Calculated properties

crystal  symmetry  theory  m_h* (harmonic average over directions) [m₀]  elastic modulus C11 [GPa]  elastic modulus C12 [GPa]  elastic modulus C13 [GPa]  elastic modulus C33 [GPa]
trigonal ZrSi3C4  P3m1  GFN1-xTB (tight binding)  1.311  318.6  103.0  83.33  309.4